Calculated properties

With PBEsol, we obtain for V2FeCo3 (space group C2, no. 5) (under biaxial strain of +4.5% in the (001) plane) a mean density of states in a window of roughly ±0.2 eV centred on EF of 1.243 states/eV per atom, a spin polarisation near the Fermi level of -26.22 %, a largest local magnetic moment (spin contribution) of 2.057 μB and an average in-plane stress (σxx + σyy)/2 (tensile > 0) of 15.61 GPa.
Calculations on Al3Y3AgCuZn (space group P-6, no. 174) (with the lattice vectors of Mg3Y3AgCuZn) with PBEsol yield a mean density of states in a window of roughly ±0.2 eV centred on EF of 0.532 states/eV per atom.